trigonal In2GaAlN4 (P3m1), P3m1 ordering, 30% unlike pairs; DFT-LDA (remark: doubtful: it includes the strain energy of another functional's geometry); energy relative to the P3m1 order with 40% unlike pairs: 1.807 meV/atom